{"formula": "hexagonal Ba4Sm4Zn3PtO15", "sg": "P6_3mc, hexagonal", "xc": "r2SCAN", "electron band mass [m_e]": 7.40}
{"formula": "orthorhombic Cs2CoRhS4", "sg": "Fddd, orthorhombic", "xc": "r2SCAN+rVV10", "electron band mass [m_e]": 6.30}